First-principles data

Calculations on a Si dangling bond (backed by three C) with added SH near the interface of nitrided SiO2 on the polar faces of 4H-SiC (0.7 Å into the 4H-SiC from interface 1, the Si face, (0001), of 4H-SiC against nitrided SiO2) with HSE (remark: one site in one model; the site was built around H, so may be tight; a lower structure may be missing; its depth differs with its charge; not checked against measurements) yield a SH binding energy (positive = bound) vs. the free radical, charge state 0 before and after of 3.14 eV, a binding energy (positive if bound) relative to a free SH radical (Fermi level at the VBM of 4H-SiC) of 1.60 eV, a binding energy (positive if bound) relative to a free SH radical (Fermi level at mid-gap of 4H-SiC) of 3.14 eV and a binding energy (positive if bound) relative to a free SH radical (Fermi level at the CBM of 4H-SiC) of 2.84 eV. With r²SCAN, we obtain for a Si dangling bond (backed by three Si) with added SH near the interface of SiO2 on Si0.75Ge0.25(001) strained to Si (distance from interface 2 into the Si₀.₇₅Ge₀.₂₅: 0.8 Å) (remark: one site in one model; the site was built around H, so may be tight; a lower structure may be missing; its depth differs with its charge; not checked against measurements) a SH binding energy (positive = bound) vs. the free radical, charge state 0 before and after of 2.47 eV, a binding energy (positive if bound) relative to a free SH radical, Fermi level at the VBM of Si₀.₇₅Ge₀.₂₅ of 2.47 eV, a binding energy (positive if bound) relative to a free SH radical, Fermi level at mid-gap of Si₀.₇₅Ge₀.₂₅ of 2.47 eV and a SH removal energy to a free SH radical with E_F at the Si₀.₇₅Ge₀.₂₅ conduction-band minimum of 2.34 eV.